DFT (r2SCAN) predicts that MgAl2As2 (R-3m) has a bulk elastic modulus of 68 GPa.
r2SCAN, against HSE06's band edges predicts that Ni on Ga's site in beta-Ga2O3 (C2/m) has a donor ionization energy of 2.56 eV, a defect acceptor level above the valence band edge of 2.27 eV, a depth of the deepest CTL from the closest band edge of 1.91 eV, a defect luminescence band maximum of 1.41 eV and a classical barrier for nonradiative carrier capture of 0.58 eV.
DFT (r2SCAN) gives a (113)-oriented Mg7Pd2Ga2 surface (C2/m) a vacuum work function of 3.80 eV.
rev-vdW-DF2 predicts that a (0001)-oriented 2H-niobium ditelluride surface has a vacuum work function of 5.29 eV.
the study of doping limits (r2SCAN, against HSE06's band edges) predicts that CaBiO3 (R3) has an E_CBM − E_pin for n-type doping of 1.63 eV and a p-type Fermi level limit above E_v of 0.96 eV.
r2SCAN+rVV10 predicts that Ti2V2C3 (C2/m) has a calculated density of 5.18 g/cm³, a decomposition energy ΔE_d (compound minus competing phases) of -4 meV per atom, a cohesive energy (E_coh) of 6.96 eV/atom and a DOS at E_F of 0.38 per eV per atom.
optB88-vdW predicts that a (001)-oriented SbTeSe4 surface (P2/m) has a surface formation energy of 0.21 J m⁻².
DFT (r2SCAN) gives Hf2Co2Ga (Immm) an average formation energy E_f for a vacancy set of 2.09 eV.
r2SCAN+U gives a (0001)-oriented CuFeO3 surface (R-3) a vacuum work function of 6.05 eV.
r2SCAN with spin-orbit coupling, by independent particles and with the shift to HSE06's gap, where absorption reaches 1 per μm predicts that PbS3 (P21/m) (gap: HSE06, wavelength: 589, thickness: 500) (remark: by direct transitions alone, 0.11 eV above the indirect gap) has an E(α = 1 μm⁻¹) with SOC of 0.70 eV.
DFT (r2SCAN) gives MnNiAs (P-62m) a maximum atomic magnetic moment μ_max of 3.79 μB, a magnetic polarization J of 0.00 T, a magnitude of the spin polarisation P at the Fermi energy of 0.00 % and a ferromagnetic stabilization energy relative to the lowest competing magnetic order of -24 meV per magnetic atom.
DFT (r2SCAN) predicts that the (101) facet of hafnium titanate (HfTiO4) (P21212) has a surface formation energy of 1.24 J m⁻².
DFT (r2SCAN) gives Ni2HfSb (P63/mmc) a bulk elastic modulus of 151 GPa.
RPBE gives a (001)-oriented K2NiF4-type distrontium ruthenate surface (slab: large) a DFT (RPBE) adsorption energy for H* of -0.308 eV.
DFT (r2SCAN) gives a (010)-oriented Hf5Zr3N2 surface (Ibam) a surface formation energy of 2.03 J m⁻².
DFT (r2SCAN) predicts that the dilute limit of Ge doping in Ir3B2 (Fdd2) has a germanium heat of solution of 1.09 eV, a solution energy of Ge referenced to its chemical potential at saturation of 1.76 eV and a change in crystal volume on incorporating a single germanium impurity of 1.0 Å3.